First-principles data

We ran r²SCAN on trigonal NaTlSrF₆ (P3̄1c) and found that its nearest neighbours (Tl–F) is 2.17 Å, its nearest neighbours (Na–F) is 2.28 Å and its nearest neighbours (Sr–F) is 2.44 Å. When cubic MnCuAuGa (F4̄3m) is calculated with r²SCAN, the nearest neighbours (Cu–Ga) is 2.68 Å, the nearest neighbours (Mn–Au) is 2.68 Å and the nearest neighbours (Mn–Cu) is 2.68 Å. We ran r²SCAN on monoclinic Tb₂RuGe₂ (C2/m) and found that its nearest neighbours (Ru–Ge) is 2.44 Å and its nearest neighbours (Tb–Ge) is 2.91 Å. When Zr2S (P-3m1) is calculated with r²SCAN, the nearest neighbours (Zr–S) is 2.59 Å.